Simulation summary

Within r2SCAN+rVV10, Al2EuTe4 (P4/nbm) is found to have a magnetisation of 0.36 T.
Within r2SCAN meta-GGA, La6InSb (P4/mmm) is found to have a magnetisation of 0.049 T and a spin polarisation at Fermi level of -1 %.
Within r2SCAN meta-GGA, KLi2SnF8 (P-1) is found to have a magnetisation of 0.070 T.
Within r2SCAN+U, CeLiNa2I6 (R3) is found to have a magnetisation of 0.030 T.
Within r2SCAN+rVV10, UYRb2S4 (P2/m) is found to have a magnetisation of 0.16 T and a spin polarisation at Fermi level of 100 %.
Rb2Cu(SO4)2·6H2O (P21/c) was studied in r2SCAN meta-GGA, where its magnetisation equals 0.034 T.
Zn2RhSr6 (P2_1/c) was studied in r2SCAN meta-GGA, where its magnetisation equals 0.015 T and its spin polarisation at Fermi level equals -8 %.
Within r2SCAN meta-GGA, Ba(O2)2 (P21/c) is found to have a magnetisation of 0.27 T.